According to HSE06 on r2SCAN geometries, crystalline AlSb (F-43m) containing 6.25 C_Al impurities per hundred Al sites (1.1×10²¹ cm⁻³) (ordered neutral dopants, r2SCAN+rVV10 lattice parameters of the pristine host, spin-orbit coupling neglected) (remark: not checked against measurements) has a computed mean energy of the minority-spin in-gap impurity band above the valence band maximum of 1.07 eV, a computed E<sub>min</sub> − E<sub>V</sub> for the minority-spin impurity band in the band gap of 0.61 eV, a computed top of the minority-spin in-gap impurity band relative to the VBM of 1.18 eV, a fractional occupancy of the in-gap impurity band in the minority-spin channel of 25 %, a fraction of the minority-spin in-gap impurity band localized on C of 16 % and a combined contribution of the sites adjacent to the C dopant to the spin-minority defect band in the gap of 48 %.
At the PBEsol on HSE06 geometries level, the (Pt<sub>Si</sub> + S<sub>Si</sub>) complex in Si (elemental silicon) (charge +1, spin 1/2, about C1 symmetry, nucleus: Si with 4 Si at 2.35 to 2.37 Å, 3.86 Å from the atom with the most spin, mean of 2 alike) (remark: the isotropic part lacks core polarization) shows a ²⁹Si a<sub>iso</sub> of -25.0 MHz and a ²⁹Si anisotropic HFCC A<sub>aniso</sub> (A∥ = A<sub>iso</sub> + 2A_aniso) of -3.64 MHz.
According to rev-vdW-DF2, the reaction Ru(C6H6)(chd)* → Ru(chd)* + C6H6* on Al-terminated RuAl(100) precovered with 16.1 H per nm² (1.61 nm² cell, chd: 1,3-cyclohexadiene) (remark: this method missed its lab check on clean surfaces' barriers; DFT didn't follow the whole path; it binds differently on the clean surface; the clean surface's value is doubtful) has a coverage-induced shift of the transition-state energy from its clean-surface value, both relative to the gas phase of -1.36 eV.
According to HSE06 on r2SCAN geometries, a Zn atom (bonded to 5 O; 2.51 Å from the defect) at interstitial H (charge +1; as a hydroxyl; nearest metals Zn at 2.5 Å, Zn at 2.5 Å, In at 2.7 Å, In at 2.7 Å and In at 2.8 Å) in amorphous In-Zn-O with In:Zn = 5:1 (remark: such values missed their lab check; a learned potential made the glass) has a ⁶⁷Zn quadrupole coupling constant (C_Q) of -17.6 MHz.
According to rev-vdW-DF2 on r2SCAN+rVV10 geometries, the reaction Mg-O + NH3 → Mg-NH2 + H-O of one molecule with one Mg-O bond in non-crystalline CaMgSi<sub>2</sub>O<sub>6</sub> (magnesium–oxygen bond of 1.96 Å taken as representative, attacked magnesium with 4 O neighbours, leaving oxygen bonded to 1 Si, 1 Mg and 1 Ca at 104° and 127° to the bond) (remark: not checked against measurements; a learned potential made the glass; other bonds change too; the search is unsure in glasses with a metal) has an E(pre-reaction complex) − E(empty glass) − E(free molecule) of 0.20 eV.
At the r2SCAN on HSE06 geometries level, Pd on Ga's site in wurtzite GaN (P63mc) (charge 0, spin 3/2, about C3v symmetry, nucleus: Ga with 4 N at 1.93 to 1.95 Å, 3.21 Å from the atom with the most spin, mean of 6 alike) (remark: the isotropic part lacks core polarization; in a test radical the isotropic part was over 25% off the all-electron value) shows an A<sub>iso</sub>(⁶⁹Ga) of -9.89 MHz and an anisotropic part (A∥ − a<sub>iso</sub>)/2 of the ⁶⁹Ga hyperfine interaction of -0.71 MHz.
At the rev-vdW-DF2 with HSE06 band edges level, a Ru<sub>Mg</sub> center in ordered Mg<sub>0.125</sub>Zn<sub>0.875</sub>Se (F-43m) (atomically ordered alloy, each species in equilibrium with its pure elemental phase) (remark: not checked against measurements) shows a defect formation enthalpy with the Fermi energy at midgap of 4.51 eV and a favored charge state for the Fermi level at the gap center of 1 e.
According to r2SCAN with HSE06 band edges, C on Al's site in GaAl7N8 (Cm) (an ordered alloy, on the 4b site with 4 N neighbours at a mean 1.89 Å, in the growth that favours it most, with chemical potentials relative to the elements of 0 eV for C and -2.23 eV for Al) (remark: not checked against measurements) has a charge-state -2 formation energy (E<sub>F</sub> at the VB maximum) of 14.95 eV.
At the r2SCAN+rVV10 level, a Pca2_1 Hf<sub>0.5</sub>Zr<sub>0.5</sub>O<sub>2</sub> (101) slab in vacuum (8 cation layers) (polarization along the c axis, alternating Hf/Zr layers, coverage of 3 NH<sub>3</sub> per 37 Å² on each surface) (remark: not checked against measurements; it may have no barrier to the lower form; only metastable) shows an average bond distance in metal layer 7 counting from the positively polarised surface of 2.121 Å and an average bond distance in metal layer 8 counting from the positively polarised surface of 2.154 Å.
At the RPBE on r2SCAN geometries level, Ni in solid solution in Pd<sub>2</sub>Si (dipalladium silicide) (P-62m) (rich limits from the elemental reference phases or the onset of spontaneous vacancy formation, neglecting secondary compound phases) (remark: the same calculation in r2SCAN missed its lab check) shows a Q (V_Pd mechanism, equilibrium, Pd-rich, from the most stable site) of 2.80 eV and an activation energy for Pd-vacancy-mediated diffusion at equilibrium under Si-rich conditions, referenced to the most stable site of 1.43 eV.
At the r2SCAN level, an Pt atom occupying an Ni site in amorphous Ni<sub>55</sub>W<sub>45</sub> (unweighted average over sites) (remark: not checked against measurements; a learned potential made the glass) shows an energy of substitution with Pt and Ni chemical potentials taken from the bulk elements of -0.20 eV.
According to ωB97M-V/C-PCM//B3LYP-D4, Ta-N scission by H<sub>3</sub>PO<sub>4</sub> at an oxidized Ta nitride surface (aqueous, cluster model TaO(OH)<sub>2</sub>-NHTaO(OH)<sub>2</sub>) (microsolvated by 3 extra waters, 1 mol/L etchant, metal binds the entering ligand first) (remark: this method missed its lab check; no saddle was found, so a constrained structure stands in for it; includes the metal's uptake of water; the metal may hold too few waters; forms with a further bridge, which can be much lower, were left out) has a free energy at 25 °C of the third activated complex (cleavage of the Ta-N bond) with the separated reactants taken as zero of -143.6 kJ/mol.
According to rev-vdW-DF2, the reaction Ru(cymene)(tmm)* + O* → Ru(CH2C(CH)CH2)(cymene)* + OH* on Ru(0001) precovered with 5.0 O per nm² (1.59 nm² cell, cymene: p-cymene, tmm: trimethylenemethane) (remark: this method missed its lab check on clean surfaces' barriers) has an activation barrier with respect to the separately adsorbed reactants of 0.90 eV.
According to r2SCAN on HSE06 geometries, a Mo<sub>Al</sub> center in α-aluminum(III) oxide (charge -1, spin 1, about C3 symmetry, nucleus: Al with 6 O at 1.88 to 2.00 Å, 2.53 Å from the atom with the most spin) (remark: the isotropic part lacks core polarization) has an isotropic ²⁷Al HFCC of -14.6 MHz and an axial part b of the aluminum-27 hyperfine interaction (A∥ = A<sub>iso</sub> + 2b) of 0.13 MHz.
At the LAK on r2SCAN geometries level, an O atom (bonded to 1 Ga and 2 Zn; 3.85 Å from the defect) at an O vacancy holding two H (charge +2; as one H on metal and a hydroxyl; the missing O was bonded to 2 Ga and 1 Zn; nearest metals Zn at 1.7 Å, Ga at 1.8 Å, Ga at 3.0 Å, Ga at 3.1 Å and Ga at 3.6 Å) in amorphous Ga-Zn oxide (Ga:Zn = 1:1) (remark: such values missed their lab check; a learned potential made the glass; includes a lasting rearrangement of the glass) shows a NQCC C_Q for ¹⁷O of 4.54 MHz.
At the RPBE level, a Si dangling bond back-bonded to three O atoms near the SiO<sub>2</sub>/Si(110) interface (4.3 Å into the amorphous SiO2 from interface 2, total charge 0, reaction: Si• + H2O → Si-OH + H) (remark: one path at one site in one model; an end point may not be fully relaxed; the climb out of an intermediate well exceeds this barrier; more than one step, with one saddle converged; not checked against measurements) shows an energy barrier from the initial state to the transition state of 0.04 eV.